Within PET-MAD-S 1.6 (machine-learned potential), Ba4HgCdSn2 (R-3m) is found to have a C44 of 15.72 GPa, a Hill-averaged Poisson ratio of 0.251, a longitudinal sound speed in the polycrystalline material of 2.920 km s⁻¹, a speed of sound (shear waves, polycrystal) of 1.685 km s⁻¹ and a Θ_D (elastic) of 166.1 K. Within SevenNet-l3i5+D3(BJ) (machine-learned potential), Zn₂PI (R3m, rhombohedral) is found to have a C44 of 6.07 GPa and a Hill-averaged Poisson ratio of 0.339. Within MACE-MPA-0+D3(BJ) (machine-learned potential), ordered CuIn₀.₅Al₀.₅O₂ (P-3m1, trigonal) is found to have a C44 of 20.01 GPa, a Hill-averaged Poisson ratio of 0.360, a longitudinal sound speed in the polycrystalline material of 5.790 km s⁻¹, a speed of sound (shear waves, polycrystal) of 2.707 km s⁻¹ and a Θ_D (elastic) of 396.9 K. ordered Cd₀.₆Zn₀.₄S₀.₆Se₀.₄ (R3m, rhombohedral) was studied in Stillinger-Weber (force field), where its C44 equals 35.23 GPa, its Hill-averaged Poisson ratio equals 0.257, its longitudinal sound speed in the polycrystalline material equals 4.862 km s⁻¹, its speed of sound (shear waves, polycrystal) equals 2.780 km s⁻¹ and its Θ_D (elastic) equals 318.7 K. Ba₂TaSnO₆ (P4/mmm, tetragonal) was studied in MACE-MPA-0 (machine-learned potential), where its C44 equals 66.91 GPa and its Hill-averaged Poisson ratio equals 0.210. Within MACE-MPA-0 (machine-learned potential), CaMn₂PAs (P3m1, trigonal) is found to have a C44 of 50.83 GPa, a Hill-averaged Poisson ratio of 0.252, a longitudinal sound speed in the polycrystalline material of 4.847 km s⁻¹, a speed of sound (shear waves, polycrystal) of 2.790 km s⁻¹ and a Θ_D (elastic) of 351.7 K. Within PET-OMat-S (machine-learned potential), Ge₃C (P3m1, trigonal) is found to have a C44 of 47.39 GPa. Within PET-OMAD-S (machine-learned potential), Zn₃SeTe₂ (P3m1, trigonal) is found to have a C44 of 21.19 GPa, a Hill-averaged Poisson ratio of 0.300, a longitudinal sound speed in the polycrystalline material of 3.901 km s⁻¹, a speed of sound (shear waves, polycrystal) of 2.087 km s⁻¹ and a Θ_D (elastic) of 233.9 K.